| formula | case | method | remark | result |
|---|---|---|---|---|
| OSG network (SiCOH) of composition Si32C16O48H32 whose bridging units are 25% CH2 | reaction Si-O + CH3OH → Si-OCH3 + H-O of one molecule with one Si-O bond, at one Si–O–Si linkage of 131°, 1.64 Å breaking bond selected for a low-energy saddle point, target Si bonded to 3 O and 1 C, leaving O to 2 Si | PBE0-D3(BJ) on r2SCAN+rVV10 geometries | barely checked against measurements; the glass is a bond-switching model; probably about 0.2 eV too low, to judge by coupled cluster on molecules; the highest of 2 saddles | transition-state energy relative to the gas-phase molecule and pristine glass 0.88 eV; barrier height from the molecule's lowest-energy configuration adjacent to the bond 1.48 eV |
| a-GeSe2 | reaction Se-Se + HCl → Se-Cl + H-Se of one molecule with one Se-Se bond, 3 typical bonds, averaged | r2SCAN on r2SCAN+rVV10 geometries | barely checked against measurements; a learned potential made the glass; probably about 0.2 eV too low, to judge by coupled cluster on molecules; many such bonds gave no path; at some sites the attacked bond doesn't fully break; at some sites the gap nearly closes, so one determinant may be unreliable | transition-state energy relative to the gas-phase molecule and pristine glass 1.66 eV; barrier height from the molecule's lowest-energy configuration adjacent to the bond 1.81 eV |
| amorphous ZnSnO3 | reaction Sn-O + H2 → Sn-H + H-O of one molecule with one Sn-O bond, at one 2.09 Å bond picked as typical, with the attacked Sn bonded to 6 O, and the leaving O to 2 Sn and 1 Zn at angles of 98° and 108° to the bond | r2SCAN+rVV10 | barely checked against measurements; a learned potential made the glass; other bonds change too; probably about 0.2 eV too low, to judge by coupled cluster on molecules; the search is unsure in glasses with a metal; reducing the cations instead may be far more favourable | transition-state energy relative to the gas-phase molecule and pristine glass 2.12 eV; barrier height from the molecule's lowest-energy configuration adjacent to the bond 1.34 eV |
| amorphous fluorinated silicon oxide (SiOF) with 7 at.% fluorine (simulation cell Si36F8O68) | reaction Si-F + H2S → Si-SH + HF of one molecule with one Si-F bond, single 1.58 Å bond chosen as typical, d(Si–F) = 1.58 Å and d(Si–O) = 1.60, 1.62, 1.62 Å at the attacked Si, leaving F coordinated to 1 Si | PBE0-D3(BJ) on r2SCAN+rVV10 geometries | barely checked against measurements; the glass is a bond-switching model; probably about 0.2 eV too low, to judge by coupled cluster on molecules | transition-state energy relative to the gas-phase molecule and pristine glass 1.83 eV; barrier height from the molecule's lowest-energy configuration adjacent to the bond 2.28 eV |
| amorphous SiO2 surface with an F coverage of 4.1 nm⁻² | etch step (*O)2SiF2 + Cl(g) → (*O)SiClF2 + *O• (Cl• breaking the Si-O back bond, from the Si side), initial bond lengths at one Si site: Si–F 1.56 and 1.58 Å, Si–O 1.60 and 1.61 Å, cell area 1.45 nm² | HSE06-D3(BJ)//r2SCAN+rVV10 with a ωB97M-V cluster correction | r2SCAN+rVV10 missed its lab check on barriers; a lower path may exist; one patch of a glass that a learned potential made; one site of one small amorphous model; semilocal DFT tends to lower or remove radicals' barriers; the surface is metastable, as it has a lower form; without the halogen atom's spin-orbit coupling | transition-state energy vs. reactants at infinite separation 1.76 eV |
| a-InGaZnO4 | reaction Zn-O + NH3 → Zn-NH2 + H-O of one molecule with one Zn-O bond, 2 typical bonds, averaged | rev-vdW-DF2 on r2SCAN+rVV10 geometries | barely checked against measurements; a learned potential made the glass; probably about 0.2 eV too low, to judge by coupled cluster on molecules; the search is unsure in glasses with a metal; the molecule may have easier ways to react; at some sites the attacked bond doesn't fully break | transition-state energy relative to the gas-phase molecule and pristine glass 2.20 eV |
| amorphous SiOCN with 11% H (modelled as Si40O40N18C10H14) | reaction Si-O + H2S → Si-SH + H-O of one molecule with one Si-O bond, at one 1.63 Å bond picked for a low transition state, with the attacked Si bonded to 4 O, and the leaving O to 2 Si at an angle of 156° to the bond | r2SCAN on r2SCAN+rVV10 geometries | barely checked against measurements; the glass is a bond-switching model; probably about 0.2 eV too low, to judge by coupled cluster on molecules | transition-state energy relative to the gas-phase molecule and pristine glass 1.32 eV; barrier height from the molecule's lowest-energy configuration adjacent to the bond 1.57 eV |
| a-Ta3N5 | reaction Ta-N + H2 → Ta-H + H-N of one molecule with one Ta-N bond, minimum encountered when sampling such bonds | PBE0-D3(BJ) on r2SCAN+rVV10 geometries | barely checked against measurements; a learned potential made the glass; probably about 0.2 eV too low, to judge by coupled cluster on molecules; the search is unsure in glasses with a metal; the attacked bond doesn't fully break | transition-state energy relative to the gas-phase molecule and pristine glass 0.55 eV |
| fluorinated bixbyite In2O3(111), with 3.4 F per nm² | ligand transfer F* + SiBr4 → Br* + SiFBr3, which hands Br to a top In atom (originally bonded to 3 O and 3 F), 1.78 nm² cell | HSE06-D3(BJ)//r2SCAN+rVV10 | r2SCAN+rVV10 missed its lab check on barriers; a higher saddle may lie on the way; a lower path may exist; the barrier may be largely the molecule's release from another site | transition-state energy vs. reactants at infinite separation -0.04 eV; barrier for the reverse step, starting from the adsorbed products 1.88 eV |
| a-La2Hf2O7 | reaction Hf-O + NH3 → Hf-NH2 + H-O of one molecule with one Hf-O bond, for cleavage of one typical Hf–O bond of length 2.02 Å, Hf center bound to 6 O, departing O bound to 2 Hf and 1 La, angles at O of 104° and 138° to the bond | r2SCAN+rVV10 | barely checked against measurements; a learned potential made the glass; other bonds change too; probably about 0.2 eV too low, to judge by coupled cluster on molecules; the search is unsure in glasses with a metal; the attacked bond doesn't fully break | transition-state energy relative to the gas-phase molecule and pristine glass 2.18 eV |
| amorphous Si46N32C26H28 (SiCN:H, [H] = 21 at.%) | reaction Si-N + HCl → Si-Cl + H-N of one molecule with one Si-N bond, minimum encountered when sampling such bonds | rev-vdW-DF2 on r2SCAN+rVV10 geometries | barely checked against measurements; the glass is a bond-switching model; this glass's gap and easiest reactions may be those of defects; probably about 0.2 eV too low, to judge by coupled cluster on molecules; the molecule may have easier ways to react; the attacked bond doesn't fully break | transition-state energy relative to the gas-phase molecule and pristine glass -0.39 eV |
| amorphous GaF3 | ligand transfer F* + TiCl4 → Cl* + TiFCl3, which hands Cl to a top Ga atom (originally bonded to 5 F), 1.39 nm² slab cell | rev-vdW-DF2//r2SCAN+rVV10 | r2SCAN+rVV10 missed its lab check on barriers; a higher saddle may lie on the way; a lower path may exist; one site of one small amorphous model; the barrier may be largely the molecule's release from another site; the saddle may be that of another motion | transition-state energy vs. reactants at infinite separation -0.89 eV; barrier for the reverse step, starting from the adsorbed products 0.05 eV |
| hydrogen-free silicon oxycarbide glass with 9 atomic percent carbon (simulated as Si42C10O64) | reaction Si-C + H2S → Si-SH + H-C of one molecule with one Si-C bond, 3 typical bonds, averaged | r2SCAN+rVV10 | barely checked against measurements; the glass is a bond-switching model; probably about 0.2 eV too low, to judge by coupled cluster on molecules; many such bonds gave no path | transition-state energy relative to the gas-phase molecule and pristine glass 2.69 eV; barrier height from the molecule's lowest-energy configuration adjacent to the bond 3.13 eV |
| amorphous H12Si108 (a-Si:H, 10 at.% H) | reaction Si-H + H2S → Si-SH + H2 of one molecule with one Si-H bond, chosen typical bond 1.49 Å, attacked Si 2×H + 2×Si, leaving H 1×Si | r2SCAN+rVV10 | barely checked against measurements; a learned potential made the glass; some cells of the glass have a lower form; probably about 0.2 eV too low, to judge by coupled cluster on molecules | transition-state energy relative to the gas-phase molecule and pristine glass 1.65 eV |
| a-WO3 | reaction W-O + H2S → W-SH + H-O of one molecule with one W-O bond, at a typical W–O–W linkage of 170°, breaking bond 2.02 Å, target W bonded to 5 O, leaving O to 2 W | PBE0-D3(BJ) on r2SCAN+rVV10 geometries | barely checked against measurements; a learned potential made the glass; its cells are open ones, with large voids; probably about 0.2 eV too low, to judge by coupled cluster on molecules; the search is unsure in glasses with a metal; the attacked bond doesn't fully break | transition-state energy relative to the gas-phase molecule and pristine glass 0.36 eV |
| a-Si2N2O slab carrying 1.7 NH2, 3.4 OH and 3.4 NH per nm² of surface | etch step (*NH)(*O)SiF2 + HF(g) + NH3(g) → (*NH)SiF3 + *OH + NH3(g) (HF breaking the Si-O back bond, with NH3 as the proton's relay; once the site has reacted with 1 HF), at the Si (initially F 1.58/1.60 Å, O 1.62 Å, N 1.68 Å) where the 1.62 Å bond breaks, 1.18 nm² cell area | rev-vdW-DF2//r2SCAN+rVV10 | r2SCAN+rVV10 missed its lab check on barriers; a higher saddle may lie on the way; its edge-sharing tetrahedra may be unusually reactive; one patch of a glass that a learned potential made; one site of one small amorphous model; the surface is metastable, as it has a lower form | relative TS energy (separated reactants = 0) 0.07 eV; ΔE‡_rev (adsorbed products → TS) 0.73 eV |
| hydrogenated amorphous silicon carbide (SiC:H) with 42% H (modelled as Si40C44H60) | reaction Si-Si + H2S → Si-SH + H-Si of one molecule with one Si-Si bond, mean over 3 typical bonds | r2SCAN on r2SCAN+rVV10 geometries | barely checked against measurements; the glass is a bond-switching model; probably about 0.2 eV too low, to judge by coupled cluster on molecules; many such bonds gave no path | transition-state energy relative to the gas-phase molecule and pristine glass 3.05 eV; barrier height from the molecule's lowest-energy configuration adjacent to the bond 1.80 eV |
| (110) surface of germanium with every outermost atom terminated by a single hydrogen atom | etch step (*Ge)(*GeH)2GeH + Br(g) → (*Ge)(*GeH)2Ge• + HBr(g) (Br• taking H), A_cell = 1.36 nm² | r2SCAN+rVV10 | this method missed its lab check on barriers; a barrierless path may exist; a higher saddle may lie on the way; a lower path may exist; other bonds change too; semilocal DFT tends to lower or remove radicals' barriers; the etchant has already bound at the start; the saddle covers only a later part of the step; the saddle may be that of another motion; without the halogen atom's spin-orbit coupling | relative TS energy (separated reactants = 0) -0.69 eV |
| amorphous Si3N4 with 4.3 NH2 and 4.3 NH per nm² | etch step (*N)3SiF + HCl(g) → (*N)2SiClF + *NH (HCl breaking the Si-N back bond), at the Si that starts bonded to F at 1.60, N at 1.73, N at 1.76 and N at 1.78 Å, whose 1.73 Å bond breaks, 1.16 nm² cell | HSE06-D3(BJ)//r2SCAN+rVV10 | r2SCAN+rVV10 missed its lab check on barriers; a higher saddle may lie on the way; a lower path may exist; its edge-sharing tetrahedra may be unusually reactive; one patch of a glass that a learned potential made; one site of one small amorphous model; the surface is metastable, as it has a lower form | relative TS energy (separated reactants = 0) 0.55 eV |
| phosphosilicate glass with one P to eight Si (modelled as Si32P4O74) | reaction Si-O + CH3OH → Si-OCH3 + H-O of one molecule with one Si-O bond, at one 1.63 Å bond picked for a low transition state, with the attacked Si bonded to 4 O, and the leaving O to 1 P and 1 Si at an angle of 155° to the bond | r2SCAN+rVV10 | barely checked against measurements; the glass is a bond-switching model; probably about 0.2 eV too low, to judge by coupled cluster on molecules | transition-state energy relative to the gas-phase molecule and pristine glass 0.19 eV; barrier height from the molecule's lowest-energy configuration adjacent to the bond 0.74 eV |
| amorphous TeO2 | reaction Te-O + NH3 → Te-NH2 + H-O of one molecule with one Te-O bond, at one 1.99 Å bond picked as typical, with the attacked Te bonded to 4 O, and the leaving O to 2 Te at an angle of 126° to the bond | PBE0-D3(BJ) on r2SCAN+rVV10 geometries | barely checked against measurements; a learned potential made the glass; probably about 0.2 eV too low, to judge by coupled cluster on molecules; a higher saddle may lie on the way | transition-state energy relative to the gas-phase molecule and pristine glass 1.01 eV; barrier height from the molecule's lowest-energy configuration adjacent to the bond 1.36 eV |
| amorphous La2Si2O7 | reaction La-O + NH3 → La-NH2 + H-O of one molecule with one La-O bond, at one 2.36 Å bond picked for a low transition state, with the attacked La bonded to 7 O, and the leaving O to 3 La at angles of 109° and 110° to the bond | r2SCAN+rVV10 | barely checked against measurements; a learned potential made the glass; other bonds change too; probably about 0.2 eV too low, to judge by coupled cluster on molecules; the search is unsure in glasses with a metal; the attacked bond doesn't fully break | transition-state energy relative to the gas-phase molecule and pristine glass 0.23 eV; barrier height from the molecule's lowest-energy configuration adjacent to the bond 0.25 eV |
| AlN(10-10), with one OH on each top Al and one H on each top N | reaction O-H* + WF6 → O-WF5* + HF (first ligand exchange), 0.93 nm² cell | r2SCAN+rVV10 | this method missed its lab check on barriers | saddle-point energy relative to the separated reactants -0.88 eV; ΔE‡_rev (adsorbed products) 0.38 eV |
| Si-rich a-SiN:H with 13 at.% H (Si52N56H16 model) | reaction Si-H + HCl → Si-Cl + H2 of one molecule with one Si-H bond, representative 1.48 Å bond, attacked Si with 1 H, 2 N and 1 Si neighbours, leaving H with 1 Si neighbours | rev-vdW-DF2 on r2SCAN+rVV10 geometries | barely checked against measurements; the glass is a bond-switching model; probably about 0.2 eV too low, to judge by coupled cluster on molecules; the highest of 2 saddles; a higher saddle may lie on the way | transition-state energy relative to the gas-phase molecule and pristine glass 1.39 eV; barrier height from the molecule's lowest-energy configuration adjacent to the bond 0.90 eV |